Computed values

When a regular Si-O bond near the interface of SiO2 on Si(001) (0.5 Å into the Si from interface 1, total charge 0, reaction: Si-O + H2 → Si-H + H-O) is calculated with RPBE (remark: one path at one site in one model; not checked against measurements), the ETS − EIS is 1.96 eV, the reverse energy barrier is 0.99 eV and the reaction energy (negative = exothermic) is 0.98 eV.
We ran DD-PBE0 on HSE06 geometries on Pd on Zr's site in monoclinic ZrO2 (P21/c) (charge +1, spin 1/2, about C1 symmetry, nucleus: O with 3 Zr at 2.05 to 2.21 Å, 2.76 Å from the atom with the most spin) (remark: a lower, rearranged state exists; the sign means little, as η is near 1) and found that its nuclear quadrupole coupling constant of ¹⁷O is 1.18 MHz.
When the HF₂⁻-mediated cleavage of the Si(CH₃)₂-O Si-O bond in ring Si(CH₃)₂O(SiH₂O)₃ (low-k organosilicate cluster model), in water (3 further explicit waters, etchant at 1 mol/L, associative path) is calculated with PBE0-D3(BJ)/SMD//B3LYP-D4 (remark: this method missed its lab check), the ΔG of the reactant complex vs. separated reactants (25 °C) is 32.8 kJ mol⁻¹, the Gibbs free energy of the first transition state (Si-F bond formation) relative to the separated reactants at 25 °C is 79.6 kJ mol⁻¹, the Gibbs energy of the addition intermediate at 25 °C measured from the isolated reactants is 76.5 kJ mol⁻¹ and the ΔG of the product complex vs. separated reactants (25 °C) is 28.0 kJ mol⁻¹.
When the reaction CHC(O)CC(O)O* → CHC(O)CCO* + O* on Ir(100) is calculated with RPBE//rev-vdW-DF2, the activation energy from the adsorbed reactant is 0.60 eV.
When an ordered monolayer of the alcohol C10H5F17O (R-OH → RO* + H*, R = 1H,1H,2H,2H-perfluorodecyl, H* on a surface anion) on uncovered (110) surface of SnO₂ with the rutile structure is calculated with rev-vdW-DF2 (remark: not checked against measurements; sensitive to the slab's thickness; a small difference, which magnifies errors), the energy change per molecule added on taking the packing density from 1.86 to 2.33 per nm² (negative if energy is released) is -1.9 eV and the energy change per molecule added on taking the packing density from 2.33 to 3.11 per nm² (negative if energy is released) is -2.0 eV.
We ran LAK on r²SCAN geometries on a Zn atom (bonded to 5 O; to 4 O without the defect; 3.73 Å from the defect) at an O vacancy holding two H (charge 0; as two H on metals; the missing O was bonded to 1 Ga and 3 Zn; nearest metals Ga at 1.6 Å, Zn at 2.1 Å, Zn at 2.2 Å, Zn at 3.0 Å and Zn at 3.5 Å) in a-Ga-Zn-O (cation ratio Ga:Zn = 1:5) (remark: such values missed their lab check; a learned potential made the glass; includes a lasting rearrangement of the glass) and found that its ⁶⁷Zn NMR quadrupolar coupling parameter C_Q is 15.6 MHz.
We ran DD-r²SCAN on Te_As-V_Ga in GaAs (net spin 2 μB at charge 0 and 1 μB at charge -1) (remark: from an extrapolated curve; such values missed their lab check) and found that its lattice relaxation energy in charge state 0, starting from the relaxed structure of charge state -1 is 0.11 eV and its Huang–Rhys factor in charge state 0, starting from the geometry of charge state -1 is 11.
When O vacancy decorated with 2 H atoms near the amorphous La₂O₃/amorphous HfO₂ interface (0.5 Å into the amorphous HfO2 from interface 1) is calculated with HISS (remark: one site in one model; a metastable level in HSE06; its depth differs with its charge; the same calculation in HSE06 missed its lab check), the (+1/0) charge transition level above the a-La₂O₃ VBM is 2.45 eV.